DFT results

compound	space group	case	theory	remark	result
PtTa2S4Se2	C2/m, monoclinic	isolated sheet, 1L	v2-sregTM	-	WF 5.27 eV
BaPbCl4	P4/mmm, tetragonal	-	v2-sregTM	-	effective mass of electrons 0.46 m₀
(001) SrNi4P2 surface	P4_2/mnm, tetragonal	thickness t = 7.0 Å	PBEsol	-	WF 3.68 eV
Ti2GaN	R3m, rhombohedral	-	PET-OMat-S (machine-learned potential)	-	cell volume per atom 13.2 Å3/atom
Mo4GaGeC2	P-6m2	-	LDA	doubtful: it includes the strain energy of another functional's geometry	E_f -0.13 eV atom⁻¹
CaRu2C2	I4/mmm, tetragonal	-	r2SCAN+D3(BJ)	-	DOS near EF (about ±0.4 eV) 0.371 states/eV per atom
V2Sn2S3Se5	-	Vac(Se)× defect (site 1 of 5) in a sheet, 36-atom supercell, elemental reference states	PBEsol	-	defect formation enthalpy ΔHf 0.90 eV
SrPt3P	Pm	-	HSE06	-	DOS near EF (about ±0.4 eV) 0.428 states/eV per atom
(100) Cs2TeCl4Br2 surface	I4/mmm, tetragonal	thickness t = 11.3 Å	SevenNet-l3i5 (machine-learned potential)	-	surface energy per unit area 0.04 J/m²
RbBrCl2	R-3m, rhombohedral	V(Cl)× defect, supercell of 48 atoms	PBEsol+SOC	-	net spin magnetization integrated over the cell 0.994 Bohr magnetons; maximum local spin moment 0.396 Bohr magnetons; largest orbital moment magnitude on any atom 0.006 Bohr magnetons
CeCoC2	Cc	(010) surface, 13.0 Å film	r2SCAN	-	WF 2.99 eV
MgCd3Zn2Te2S4	Cm	-	PET-OMat-S (machine-learned potential)	-	Hill shear modulus 18.74 GPa; VRH Young's modulus 49.78 GPa; maximum zone-centre vibrational frequency of the computational cell 303.0 cm⁻¹; excess enthalpy over a mechanical mixture of Cm MgCd3Zn2S6 and Cm MgCd3Zn2Te6 27.03 meV/atom; VRH Poisson's ratio 0.329; polycrystalline longitudinal sound velocity 4.015 km/s
ScMoC2	-	(11-20) surface slab, film thickness ~8 Å, plane indexed on the ordered lattice	HISS	-	calculated energy band gap 0.00 eV
Pt4Cu3	I4/mmm, tetragonal	-	SevenNet-l3i5 (machine-learned potential)	without LO-TO splitting	highest phonon wavenumber at q = 0 (without LO–TO splitting) 238 cm⁻¹
(110) ZrCu2Zn surface	Fm-3m, cubic	thickness t = 10.8 Å	r2SCAN	-	surface energy per unit area 1.83 J/m²
La3CoSn	Pm-3m, cubic	-	BLYP	-	DOS near EF (about ±0.4 eV) 0.710 states/eV per atom